DFT results

ordered In0.5Al0.5Te (space group R3m, no. 160)
functional: PET-OMAD-S (machine-learned potential)
lowest zone-centre optic mode frequency (negative when imaginary): 59.21 cm⁻¹

Zn5SSe3Te (space group R3m)
functional: Stillinger-Weber (force field)
lowest zone-centre optic mode frequency (negative when imaginary): 42.92 cm⁻¹

ordered MoS1.2Se0.8 (space group Cm, no. 8)
functional: PET-MAD-S 1.6+D3(BJ) (machine-learned potential)
lowest zone-centre optic mode frequency (negative when imaginary): 58.98 cm⁻¹

Al2NP (space group R3m, no. 160)
functional: DFT (PBEsol)
lowest zone-centre optic mode frequency (negative when imaginary): 148.0 cm⁻¹

Nb2Rh (space group I4/mcm)
functional: PET-MAD-S 1.6 (machine-learned potential)
lowest zone-centre optic mode frequency (negative when imaginary): 100.5 cm⁻¹

ScHfN (space group P3m1, no. 156)
functional: DFT (PBEsol)
lowest zone-centre optic mode frequency (negative when imaginary): 175.0 cm⁻¹

CoCu5Al (space group R3m, no. 160)
functional: MACE-MPA-0 (machine-learned potential)
lowest zone-centre optic mode frequency (negative when imaginary): 53.92 cm⁻¹

TiRh5 (space group Cmmm, no. 65)
functional: PET-OMAD-S (machine-learned potential)
lowest zone-centre optic mode frequency (negative when imaginary): 141.7 cm⁻¹

Mg3La3Au2In (space group P-62m)
functional: MACE-MPA-0 (machine-learned potential)
lowest zone-centre optic mode frequency (negative when imaginary): 55.71 cm⁻¹

TaNb2C3 (space group P4/nmm, no. 129)
functional: DFT (PBEsol)
lowest zone-centre optic mode frequency (negative when imaginary): 96.39 cm⁻¹

Y4Au5In (space group P4/mmm)
functional: PET-MAD-S 1.6 (machine-learned potential)
lowest zone-centre optic mode frequency (negative when imaginary): 24.90 cm⁻¹

NbRuNiAl (space group F-43m, no. 216)
functional: DFT (PBEsol)
lowest zone-centre optic mode frequency (negative when imaginary): 138.7 cm⁻¹